{"formula": "V₄AlC₃ MAX phase", "case": "dilute limit of Ge doping", "xc": "r2SCAN", "enthalpy of solution of Ge substituting for C [eV]": 3.94, "C-site substitutional solution enthalpy of Ge at solute saturation [eV]": 3.94, "ΔV per Ge-for-C substitution [Å3]": 11.9}
{"formula": "Zr₅NbC₆", "sg": "#12", "case": "dilute limit of Ge doping", "xc": "r2SCAN", "enthalpy of solution of Ge substituting for C [eV]": 2.25, "C-site substitutional solution enthalpy of Ge at solute saturation [eV]": 2.72, "ΔV per Ge-for-C substitution [Å3]": 13.3}
{"formula": "TiNb3C4", "sg": "Cmmm", "case": "dilute Ge solute", "xc": "r2SCAN", "enthalpy of solution of Ge substituting for C [eV]": 3.44, "C-site substitutional solution enthalpy of Ge at solute saturation [eV]": 3.44, "ΔV per Ge-for-C substitution [Å3]": 12.1}